Within hybrid DFT (HSE06), substitutional silver on the silicon site in 3C-SiC (3C polytype, charge 0, spin 3/2, about Td symmetry, nucleus: Si with 4 C at 1.88 to 1.89 Å, 6.18 Å from the atom with the most spin, mean of 12 alike) is found to have a net spin on the atom (in its Voronoi cell) of 0.004 electrons, a net p spin on the atom (in its PAW sphere) of 0.002 electrons and a net d spin on the atom (in its PAW sphere) of 0.001 electrons.
Within RPBE, a single W atom adsorbed on the Cu(100) surface at 1/4 ML Cl coverage (remark: not checked against measurements; the search for paths was incomplete; the adatom is metastable, as it's lower once it enters or rearranges the surface; it may sink or react before it hops; a saddle lies slightly off the traced path; functionals disagree on its spin; the added element's arrangement is assumed) is found to have a hopping diffusion barrier in the easiest direction of 2.376 eV.
the Wulff shape of non-polar orthorhombic (Pbcn) ZrO2 (bare, built from the faces (001), (010), (011), (100), (101), (110), (111)) was studied in r²SCAN+rVV10 (remark: not checked against measurements; the Pbcn crystal isn't quite a minimum; rests on films that keep their phase only while their symmetry is held), where its area share of the (101) faces equals 7 %.
Substitutional tungsten on the hafnium site complexed with substitutional barium on the hafnium site in monoclinic HfO2 (charge -1, spin 1/2, about C1 symmetry, nucleus: Hf with 7 O at 2.06 to 2.19 Å, 3.24 Å from the atom with the most spin) was studied in PBEsol on HSE06 geometries (remark: hardly checked against measurements for such a metal; the isotropic part lacks core polarization), where its isotropic ¹⁷⁷Hf hyperfine coupling a equals 40.8 MHz and its axial ¹⁷⁷Hf hyperfine coupling b (A∥ = a + 2b) equals 1.45 MHz.
a free-standing (010) film of 7 cation layers cut from β (C2/m) Ga2O3 (indexed on a 12.2 × 3.0 × 5.8 Å cell, bare) was studied in r²SCAN+rVV10 (remark: not checked against measurements), where its effective coordination number in cation layer 1 (counted from the surface, mean of both faces) equals 4.3, its effective coordination number in cation layer 2 (counted from the surface, mean of both faces) equals 4.5, its effective coordination number in cation layer 3 (counted from the surface, mean of both faces) equals 4.8 and its effective coordination number in cation layer 4 (counted from the surface, mean of both faces) equals 4.9.
a parallel bilayer of GaSe-type AlS on PtS2 in AbC BccB stacking (sites lettered from the bottom, anions in capitals, strained to a common lattice) was studied in r²SCAN+rVV10 (remark: not checked against measurements), where its energy relative to AbC AbbA stacking equals -0.35 meV per unit cell, its interlayer spacing between the facing atomic planes equals 3.175 Å, its electrostatic potential step (vacuum above minus below) equals 119.7 mV, its interlayer shear mode of rigid layers equals 17.9 cm-1, its interlayer breathing mode of rigid layers equals 35.0 cm-1 and its electron transfer from the lower layer to the upper equals -3.40 ×10¹² cm⁻².
Within hybrid DFT (HSE06), interstitial oxygen close to the interface between Al2O3 and GaN(0001) (0.1 Å into the amorphous Al2O3 from interface 2, the N face, (000-1), of GaN against Al2O3, bonded to 3 Al at charge 0, bonded to 3 Al at charge -2) (remark: one site in one model; the defect moves or rebonds away from this site; its depth differs with its charge) is found to have a net spin moment (charge state -1) of 1 μB, a length of the O atom's shortest bond, to Al (charge state -1) of 1.816 Å, an intrinsic atomic orbital (IAO) charge of the O atom (charge state -1) of -0.87 e and a largest Hirshfeld spin of one atom, on O (charge state -1) of 0.71 μB.
Within r²SCAN on r²SCAN+rVV10 geometries, an O atom (bonded to S, and to W of the surface) of intact adsorbed MeSO3H on bare (110)-oriented tungsten surface (coverage 0.88 per nm²) (remark: at best metastable, as a reacted form is lower) is found to have a Bader charge of O (ground state) of -1.37 e, a Bader charge of O (with the core hole, counting its charge) of -0.81 e and an adsorbate's gain of Bader electrons with the core hole (which overstates the charge transfer) of 0.35.
Cleavage fracture on a (100) plane decorated with Mn_Mo substitutional defects in Mo in Im-3m (2.52 Mn per nm² or 1 per 4 primitive cells of the plane, neutral cell, cut between atomic planes 1.58 Å apart) was studied in DFT (r2SCAN) (remark: r2SCAN probably overstates the clean faces' magnetism), where its rigid separation energy (at a rigid opening of 0.25 Å) equals 0.407 J/m², its rigid separation energy (at a rigid opening of 0.45 Å) equals 1.085 J/m², its rigid separation energy (at a rigid opening of 0.65 Å) equals 1.877 J/m², its rigid separation energy (at a rigid opening of 0.9 Å) equals 2.853 J/m², its rigid separation energy (at a rigid opening of 1.4 Å) equals 4.423 J/m² and its rigid separation energy (at a rigid opening of 2.2 Å) equals 5.884 J/m².
Within RPBE//r²SCAN+rVV10, the reaction NH3(g) → N(surface) + 3/2 H2(g) on initially unpassivated rhodium (111) surface with nitrogen adsorbed to an areal density of 12.1 atoms/nm² (0.75 nm² cell) (remark: r2SCAN+rVV10 missed its lab check; a rebuilt layer, which a real surface needn't reach; r2SCAN+rVV10's magnetism here may be an artefact) is found to have a mean reaction energy (from zero up to this coverage) of 1.59 eV.
the gas-phase formation of B(CH2CH3)2(CH3) and Zn(C2H5)(CH3) from B(CH2CH3)(CH3)2 and Zn(C2H5)2 via ligand exchange was studied in PBE0-D3(BJ)//ωB97X-D3(BJ) (remark: not checked against measurements), where its transition-state enthalpy at 298 K (relative to the separated reactants, singlet path, step 2 of 2) equals 3.8 kJ/mol.
amorphous solid Ru35Mo65 (melt-quenched) was studied in LDA on PBEsol geometries (remark: not fully relaxed; a learned potential made the glass), where its density of states at the Fermi level equals 0.92 states/(eV atom).
Within r²SCAN+rVV10, the MgO(100)-supported Bi_5 cluster (bare support) (lowest flat-lying form) (remark: the flat form isn't level) is found to have a shortest Bi-Bi distance within the cluster of 2.85 Å, a shortest distance to a surface O atom of 2.63 Å, a net Bader charge on the cluster of -0.16 e, a net Hirshfeld spin moment on the cluster of 0.7 μB and an adhesion energy against the free cluster frozen in this shape (positive if bound) of 1.49 eV.
Within RPBE//r²SCAN+rVV10, the reaction O-ZnCl* + H → O-Zn* + HCl (ligand's removal by a hydrogen atom; following O-H* + ZnCl2 → O-ZnCl* + HCl; the grafted Zn is bonded to one O and one OH of the surface) on α-cristobalite SiO2(101) with 4.9 single silanols per nm² (1.63 nm² cell) (remark: not checked against measurements) is found to have an adsorption energy before reaction (negative if bound) of 0.02 eV, a reaction energy (from the separated reactants to the separated products) of -0.12 eV, a reaction energy (from the separated reactants to the adsorbed products, before desorption) of -0.34 eV and a desorption energy of the gaseous product of 0.22 eV.
Within PBEsol on r²SCAN geometries, an extra Ge atom in amorphous Ta2O5 (charge +1, Fermi level at mid-gap, mean over cells' lowest sites) (remark: not checked against measurements; a learned potential made the glass; charge or spin leaves the guest in some cells) is found to have a solution energy (against bulk Ge) of 0.61 eV and a solution energy (against a free Ge atom) of -3.54 eV.
Within transition-state theory with Eckart tunneling on PBE0-D3(BJ)//ωB97X-D3(BJ), the gas-phase insertion Si(CH3)3(N(CH3)2) + SiHCl → CH3N(CH3)Si(CH3)2SiHClCH3 (remark: the same calculation in ωB97M-V missed its lab check on rates; may be far slower at low pressure) is found to have a log10 of the rate constant in cm³ molecule⁻¹ s⁻¹ (100 °C, high-pressure limit) of -20.5, a log10 of the rate constant in cm³ molecule⁻¹ s⁻¹ (200 °C, high-pressure limit) of -19.5, a log10 of the rate constant in cm³ molecule⁻¹ s⁻¹ (300 °C, high-pressure limit) of -18.9 and a log10 of the rate constant in cm³ molecule⁻¹ s⁻¹ (400 °C, high-pressure limit) of -18.4.
Within PBEsol on HSE06 geometries, substitutional lithium on the aluminum site complexed with substitutional gallium on the aluminum site in AlN (charge +1, spin 3/2, about Cs symmetry, nucleus: Al with 4 N at 1.87 to 1.90 Å, 1.9 Å from the atom with the most spin, mean of 2 alike) is found to have a quadrupole coupling eQVzz/h of ²⁷Al of 3.00 MHz and a net spin on the atom (in its Voronoi cell) of 0.001 electrons.
The band of the symmetric N-H stretch of NH2 bonded to Hf (3 modes per cell) at the reacting site before the step N-H* + N-Hf(NH2)3* → (N)2Hf(NH2)2* + NH3 (earlier: HfCl4 binds at N-H and loses Cl as HCl, then NH3 replaces the grafted group's Cl with NH2, releasing HCl (three times)) on NH2/NH-terminated β-Si3N4(0001) (6.0 NH2 nm⁻², 6.0 NH nm⁻²) (1.5 nm² cell) was studied in rev-vdW-DF2 (remark: not checked against measurements), where its infrared intensity (per cell, field normal to the surface) equals 0.4 km/mol.
gaseous TeH(OSiMe3) (name: hydrido(trimethylsiloxo)tellurium) was studied in binary-encounter-Bethe (BEB) theory on G0W0 levels//ωB97X-D3(BJ) (remark: not checked against measurements), where its electron-impact ionization rate coefficient (Maxwellian electrons, kT = 2 eV) equals 8e-16 m³/s, its electron-impact ionization rate coefficient (Maxwellian electrons, kT = 3 eV) equals 5.5e-15 m³/s, its electron-impact ionization rate coefficient (Maxwellian electrons, kT = 5 eV) equals 3.2e-14 m³/s and its electron-impact ionization rate coefficient (Maxwellian electrons, kT = 10 eV) equals 1.5e-13 m³/s.
Within DFT (r2SCAN), an As dangling bond on an As–As pair whose other back-bonds go to two Ga, near the Al2O3/As-terminated GaAs(001) interface (1.6 Å into the GaAs from interface 2, the lower As-terminated (001) face of GaAs against Al2O3, total charge 0, reaction: As-H + H2O → As-OH + H2) (remark: one path at one site in one model; a route with other bond changes is lower; an end point may not be fully relaxed; more than one step, with one saddle converged; the path dips below its start; a lower spin state wasn't relaxed; only H's modes are counted, with one too many at the saddle; not checked against measurements) is found to have a zero-point correction to the forward barrier (with hydrogen) of -0.101 eV, a zero-point correction to the forward barrier (with deuterium) of -0.071 eV, a zero-point correction to the reverse barrier (with hydrogen) of -0.031 eV, a zero-point correction to the reverse barrier (with deuterium) of -0.022 eV, a zero-point correction to the reaction energy (with hydrogen) of -0.070 eV and a zero-point correction to the reaction energy (with deuterium) of -0.049 eV.
Within HSE06 ΔSCF on r²SCAN+rVV10 geometries, a C atom (in C6H18HfN3; bonded to 3 H and N; one of 6 alike) of the adsorbed product of the step O-H* + Hf(NMe2)4 → O-Hf(NMe2)3* + HNMe2 on hydroxylated wurtzite ZnO(0001), with 5.6 bridging OH per nm² (coverage 0.92 per nm²) (remark: not checked against measurements; the slab has an unscreened polarization field; the product may have lower forms) is found to have a core-level C 1s binding-energy shift (relative to C bonded to 3 H and N in gaseous Hf(NMe2)4, a mean over 8 such atoms) of -1.99 eV.
SiH2I2 on the (101) face of fluorinated anatase TiO2 with 5.2 terminal F and 5.2 bridging F per nm² (coverage 0.86 per nm², intact) was studied in rev-vdW-DF2//r²SCAN+rVV10 (remark: not checked against measurements; at best metastable, as a reacted form is lower in r2SCAN+rVV10), where its adsorption energy (negative if bound) equals -0.34 eV.
The reaction In-O + NH3 → In-NH2 + H-O of one molecule with one In-O bond in amorphous-phase In2O3 (at one 2.21 Å bond picked for a low transition state, with the attacked In bonded to 5 O, and the leaving O to 4 In at angles of 86°, 94° and 146° to the bond, in the product) was studied in r²SCAN+rVV10 (remark: a learned potential made the glass; other bonds change too), where its Bader charge of the attacked In equals 1.87 e, its Bader charge of the leaving O equals -1.34 e, its Bader charge of the molecule's N equals -1.37 e and its Bader charge of the transferred H equals 0.63 e.
Within DFT (r2SCAN), Mg migration by the vacancy mechanism in Ti5Si3 in P63/mcm (on Ti's site, paired with a vacancy of Ti) (remark: a structure wasn't relaxed in its final electronic state) is found to have a magnetic moment of Mg (in the lowest state) of 0 μB, a relaxation volume (in the lowest state) of -1.9 Å³, a shortest Mg-Si distance (in the lowest state) of 2.60 Å and a shortest Mg-Ti distance (in the lowest state) of 3.13 Å.
CH3CH* dissociation into CH3* and CH* on the Hf/N-terminated HfN(100) surface was studied in r²SCAN+rVV10//rev-vdW-DF2 (remark: not checked against measurements), where its reaction energy (each species adsorbed separately) equals 0.15 eV.
the gas-phase abstraction TaH3Cp2 + Cl → TaH2Cp2 + HCl was studied in r²SCAN-D4//ωB97X-D3(BJ) (remark: the same calculation in ωB97M-V missed its lab check on transition metals' reaction enthalpies; strong spin-orbit coupling is left out), where its reaction enthalpy at 298 K equals -168.0 kJ/mol.
Within DFT (r2SCAN), a Zn atom (bonded to 4 O; 3.25 Å from the defect) at interstitial H (charge +1; as a hydroxyl; nearest metals Ga at 2.4 Å, In at 2.6 Å, In at 2.8 Å, In at 2.9 Å and Zn at 3.2 Å) in amorphous In-Ga-Zn oxide (In:Ga:Zn = 10:1:1) (remark: such values missed their lab check; a learned potential made the glass; includes a lasting rearrangement of the glass) is found to have a quadrupole coupling C_Q of ⁶⁷Zn of 17.4 MHz and a field-gradient asymmetry η of 0.66.
Within ωB97M-V/SMD//B3LYP-D4, the Si(NH2)(OH)2-NH2 cluster (model of silicon nitride) at the second transition state of aqueous Si-N cleavage by H3PO4 with H3O⁺ (3 further explicit waters, etchant at 1 mol/L, its parts already together, associative path; at this point: Si-N breaks and H transfer) is found to have a Si-N Wiberg bond order (bond to the leaving group) of 0.09, an intrinsic atomic orbital charge on the central Si of 1.93 e and an intrinsic atomic orbital charge on the leaving N of -0.85 e.
Within PBE0-D3(BJ)/SMD//B3LYP-D4, the wet-etch step in which HF and H3O⁺ in water jointly break the Si-O bond of the SiO2 cluster model Si(OSiH3)2F-OSiH3 (3 further explicit waters, etchant at 1 mol/L, its parts already together, associative path) (remark: this method missed its lab check; in ωB97M-V/SMD it lies below a neighboring minimum, so is no barrier from that side) is found to have a Gibbs energy of the second transition state relative to the separated reactants (H transfer, 25 °C) of 58.7 kJ/mol.
one F atom on free-standing graphene with a single C vacancy was studied in rev-vdW-DF2 on r²SCAN+rVV10 geometries (remark: r2SCAN+rVV10 missed the one such barrier measured; partly strain, at r2SCAN+rVV10's lattice constant), where its energy relative to an adatom on the pristine sheet (at the transition state for passing through) equals 0.02 eV.
one F atom replacing one O atom in amorphous In-Ga-Zn oxide (In:Ga:Zn atomic ratio 2:3:1) (at an O site originally bonded to Ga at 1.88 Å, Ga at 2.02 Å, Zn at 2.12 Å, In at 2.22 Å) was studied in hybrid DFT (HSE06) (remark: a learned potential made the glass; not checked against measurements; one site in one model; includes a lasting rearrangement of the glass), where its Fermi level, counted upwards from the conduction band minimum, at which the ion takes two electrons and parts into a neutral O vacancy and a distant ion (charge +1) equals 0.76 eV.
Within DFT (r2SCAN), substitutional yttrium on the hafnium site complexed with substitutional nitrogen on the oxygen site in HfSiO4 in I4_1/amd (charge 0, Cs symmetry, atom: the defect's N, with 1 Si, 1 Hf and 1 Y as neighbours) is found to have a single-atom (Einstein) wavenumber (stiffest axis, with all other atoms held) of 772 cm-1, a single-atom (Einstein) wavenumber (middle axis, with all other atoms held) of 376 cm-1 and a single-atom (Einstein) wavenumber (softest axis, with all other atoms held) of 252 cm-1.